Calculated properties

* monoclinic PdSnY2 (P2_1/m): r²SCAN+rVV10 elastic shear modulus 38 GPa, E 98 GPa
* monoclinic BiO3Sr (P2_1/c): DFT-HSE06 calculated min. direct gap 2.26 eV, mass density 7.45 g cm⁻³, formation energy with respect to competing phases 11 meV/atom